Within r2SCAN+rVV10, a Ga atom (in C2H6Ga; bonded to 2 C, and to As of the surface) of reacted GaMe3 (split into C2H6Ga (on As) and CH3 (on Ga)) on clean (110)-oriented In0.5Ga0.5As surface (at a coverage of 0.69/nm²) (remark: the alloy is an ordered stand-in; other products may be lower) is found to have a smallest bonded Ga–C distance of 1.95 Å, a length of the longest gallium–carbon bond of 1.96 Å, a Ga(adsorbate)-As(surface) bond distance of 2.41 Å and a height relative to the topmost heavy atom of the surface before adsorption of 1.1 Å.